Computed values

Formula, System, Method, Remark, Result
amorphous In-Ga-Zn oxide (In:Ga:Zn = 5:1:6), "O atom (bonded to 1 In and 3 Zn; 3.10 Å from the defect) at an O vacancy (charge +2; the missing O was bonded to 4 Zn; nearest metals Zn at 2.5 Å, Zn at 2.6 Å, Zn at 2.6 Å, Zn at 2.9 Å and Zn at 3.0 Å)", HSE06 on r²SCAN geometries, such values missed their lab check; a learned potential made the glass, ¹⁷O quadrupolar coupling constant C_Q -1.37 MHz
"gallium zinc oxide (amorphous, 1 Ga per 2 Zn)", "O atom (bonded to 2 Ga and 1 Zn; 3.12 Å from the defect) at an O vacancy holding one H (charge -1; as H on metal; the missing O was bonded to 1 Ga and 3 Zn; nearest metals Zn at 1.3 Å, Ga at 1.7 Å, Zn at 2.0 Å, Zn at 2.1 Å and Zn at 3.2 Å)", r²SCAN, "such values missed their lab check; a learned potential made the glass; it may ionize in a larger cell; metals trap two of the electrons, and in HSE06 such forms are almost never as stable as charge +1", ¹⁷O quadrupolar coupling constant C_Q -3.75 MHz; EFG asymmetry parameter η 0.88
amorphous indium gallium zinc oxide with an atomic ratio of In:Ga:Zn = 2:1:2, "O atom (bonded to 1 In, 1 Ga and 1 Zn; 2.67 Å from the defect) at interstitial H (charge -1; as H on metal; nearest metals In at 1.8 Å, In at 2.2 Å, Ga at 2.7 Å, Zn at 2.8 Å and Ga at 2.9 Å)", r²SCAN, such values missed their lab check; a learned potential made the glass; usually not the lowest form at this charge, ¹⁷O quadrupolar coupling constant C_Q 4.15 MHz; EFG asymmetry parameter η 0.17
"gallium zinc oxide (amorphous, 2 Ga per 1 Zn)", "O atom (bonded to 2 Ga and 1 Zn; 3.71 Å from the defect) at interstitial H (charge +1; as a hydroxyl; nearest metals Ga at 2.4 Å, Zn at 2.5 Å, Zn at 2.6 Å, Ga at 2.8 Å and Ga at 3.1 Å)", LAK on r²SCAN geometries, such values missed their lab check; a learned potential made the glass, ¹⁷O quadrupolar coupling constant C_Q 5.05 MHz
"gallium zinc oxide (amorphous, 1 Ga per 1 Zn)", "O atom (bonded to 4 Zn; 3.94 Å from the defect) at an O vacancy holding two H (charge 0; as two H on metals; the missing O was bonded to 2 Ga and 1 Zn; nearest metals Ga at 1.8 Å, Ga at 2.1 Å, Zn at 2.1 Å, Ga at 3.5 Å and Zn at 3.7 Å)", HSE06 on r²SCAN geometries, such values missed their lab check; a learned potential made the glass, ¹⁷O quadrupolar coupling constant C_Q 2.02 MHz
"indium gallium oxide (amorphous, 3 In per 1 Ga)", "O atom (bonded to 3 In and 1 Ga; 2.27 Å from the defect) at interstitial H (charge -1; as a hydroxyl; nearest metals In at 2.4 Å, Ga at 2.6 Å, In at 2.6 Å, In at 2.7 Å and In at 2.8 Å)", r²SCAN, "such values missed their lab check; a learned potential made the glass; it may ionize in a larger cell; metals trap two of the electrons, and in HSE06 such forms are almost never as stable as charge +1", ¹⁷O quadrupolar coupling constant C_Q -3.09 MHz; EFG asymmetry parameter η 0.43
Ga2O3 with an amorphous structure, "O atom (bonded to 3 Ga; 3.32 Å from the defect) at interstitial H (charge +1; as a hydroxyl; nearest metals Ga at 2.4 Å, Ga at 2.5 Å, Ga at 2.7 Å, Ga at 3.0 Å and Ga at 3.5 Å)", LAK on r²SCAN geometries, such values missed their lab check; a learned potential made the glass; includes a lasting rearrangement of the glass, ¹⁷O quadrupolar coupling constant C_Q 4.63 MHz
"indium gallium oxide (amorphous, 1 In per 5 Ga)", "O atom (bonded to 3 Ga; 3.83 Å from the defect) at an O vacancy holding two H (charge +2; as one H on metal and a hydroxyl; the missing O was bonded to 3 Ga; nearest metals Ga at 1.9 Å, Ga at 2.2 Å, Ga at 2.3 Å, In at 3.5 Å and Ga at 3.7 Å)", HSE06 on r²SCAN geometries, such values missed their lab check; a learned potential made the glass, ¹⁷O quadrupolar coupling constant C_Q 5.77 MHz
"indium zinc oxide (amorphous, 1 In per 1 Zn)", "O atom (bonded to 2 In and 1 Zn; 3.59 Å from the defect) at an O vacancy holding one H (charge +1; as H on metal; the missing O was bonded to 1 In and 2 Zn; nearest metals Zn at 1.8 Å, In at 2.1 Å, Zn at 2.4 Å, Zn at 3.4 Å and Zn at 3.5 Å)", HSE06 on r²SCAN geometries, such values missed their lab check; a learned potential made the glass; the structure isn't a minimum in HSE06, ¹⁷O quadrupolar coupling constant C_Q 4.03 MHz
"indium zinc oxide (amorphous, 1 In per 3 Zn)", "O atom (bonded to 1 In and 3 Zn at 1.96 to 2.47 Å), no defects, quench #5", r²SCAN, such values missed their lab check; a learned potential made the glass, ¹⁷O quadrupolar coupling constant C_Q -2.30 MHz; EFG asymmetry parameter η 0.77
amorphous In-Ga-Zn oxide (In:Ga:Zn = 2:3:1), "O atom (bonded to 2 Ga and 2 Zn; to 1 Ga and 2 Zn without the defect; 1.78 Å from the defect) at an O vacancy (charge +2; the missing O was bonded to 1 In, 2 Ga and 1 Zn; nearest metals In at 2.0 Å, Ga at 2.0 Å, Zn at 2.2 Å, Ga at 2.4 Å and Ga at 3.4 Å)", LAK on r²SCAN geometries, such values missed their lab check; a learned potential made the glass; includes a lasting rearrangement of the glass, ¹⁷O quadrupolar coupling constant C_Q -2.88 MHz
amorphous indium gallium zinc oxide with an atomic ratio of In:Ga:Zn = 3:2:1, "O atom (bonded to 2 In and 2 Ga; 2.64 Å from the defect) at an O vacancy holding one H (charge +1; as H on metal; the missing O was bonded to 1 In, 1 Ga and 1 Zn; nearest metals Ga at 1.8 Å, Zn at 1.9 Å, In at 2.3 Å, Ga at 3.2 Å and Ga at 3.5 Å)", HSE06 on r²SCAN geometries, such values missed their lab check; a learned potential made the glass, ¹⁷O quadrupolar coupling constant C_Q 4.43 MHz
"indium gallium oxide (amorphous, 1 In per 2 Ga)", "O atom (bonded to 1 In and 2 Ga; 3.11 Å from the defect) at an O vacancy holding one H (charge +1; as H on metal; the missing O was bonded to 3 Ga; nearest metals Ga at 1.6 Å, Ga at 2.8 Å, Ga at 2.9 Å, In at 3.1 Å and Ga at 3.5 Å)", LAK on r²SCAN geometries, such values missed their lab check; a learned potential made the glass, ¹⁷O quadrupolar coupling constant C_Q 5.87 MHz
amorphous In-Ga oxide (In:Ga = 1:1), "O atom (bonded to 3 In and 1 Ga; 2.85 Å from the defect) at an O vacancy holding two H (charge 0; as two H on metals; the missing O was bonded to 3 Ga; nearest metals Ga at 1.6 Å, Ga at 2.1 Å, Ga at 2.4 Å, In at 3.3 Å and Ga at 3.4 Å)", HSE06 on r²SCAN geometries, such values missed their lab check; a learned potential made the glass; includes a lasting rearrangement of the glass, ¹⁷O quadrupolar coupling constant C_Q 3.00 MHz
"gallium zinc oxide (amorphous, 5 Ga per 1 Zn)", "O atom (bonded to 2 Ga and 1 Zn; 2.29 Å from the defect) at interstitial H (charge -1; as a hydroxyl; nearest metals Ga at 2.2 Å, Zn at 2.5 Å, Ga at 2.5 Å, Ga at 2.7 Å and Ga at 3.1 Å)", r²SCAN, such values missed their lab check; a learned potential made the glass; metals trap two of the electrons; includes a lasting rearrangement of the glass, ¹⁷O quadrupolar coupling constant C_Q 5.73 MHz; EFG asymmetry parameter η 0.57
amorphous indium gallium zinc oxide with an atomic ratio of In:Ga:Zn = 1:4:1, "O atom (bonded to 1 In and 2 Ga; 2.99 Å from the defect) at interstitial H (charge +1; as a hydroxyl; nearest metals Ga at 2.4 Å, Ga at 2.4 Å, Ga at 2.8 Å, Zn at 3.0 Å and Ga at 3.1 Å)", HSE06 on r²SCAN geometries, such values missed their lab check; a learned potential made the glass, ¹⁷O quadrupolar coupling constant C_Q 6.01 MHz